r2SCAN gives AgLiAsCl6 in C2, no. 5 a ΔH_f of -0.95 eV/atom.